We ran transition-state theory on optB88-vdW//r²SCAN+rVV10 (no better than guessing on published processes) on the initial uptake of bis(cyclopentadienyl)ruthenium after the inhibitor acetic acid (100 Pa; a full layer wherever it stays) on clean TiN(100) vs. amorphous Si3N4 (4.3 NH2/nm², 4.3 NH/nm²) (at 10 Pa precursor) (remark: r2SCAN+rVV10 missed its lab check on sticking probabilities; first steps on ideal surfaces, not a film's selectivity; one patch of a glass that a learned potential made; the limits are for a further step that takes 1 s or no time; the slab has a lower form; this approach missed its lab check on selectivity; uptake on TiN(100) may be too low) and found that its lower-bound log₁₀ uptake-rate ratio, TiN(100)/Si3N4, at 150 °C is -10.6, its lower-bound log₁₀ uptake-rate ratio, TiN(100)/Si3N4, at 250 °C is -9.1, its lower-bound log₁₀ uptake-rate ratio, TiN(100)/Si3N4, at 350 °C is -7.4, its upper limit of log10 of the uptake rate on TiN(100) over that on Si3N4 at 150 °C is -5.3, its upper limit of log10 of the uptake rate on TiN(100) over that on Si3N4 at 250 °C is -4.1 and its upper limit of log10 of the uptake rate on TiN(100) over that on Si3N4 at 350 °C is -3.3.